With r2SCAN, for the best-conducting or the mean polarisation, we obtain for B2 CuBe an energy of the lowest plasmon for the best-conducting or the mean polarisation of 3.24 eV.
With r2SCAN+rVV10, we obtain for LuSc2Tc in P4/mmm a net magnetic moment of 0.0 μB/atom.
With PBEsol, quasi-harmonic to first order, we obtain for NaB6 in Pm-3m a mean linear thermal expansion at 300 K by PBEsol of 5.0 10⁻⁶/K, a mean linear thermal expansion from 300 to 1000 K by PBEsol of 7.2 10⁻⁶/K and a mean Grüneisen parameter at 300 K by PBEsol of 0.82.
With LDA, we obtain for LiTaMoO6 in P21/c, no. 14 a calculated least direct gap of 2.22 eV.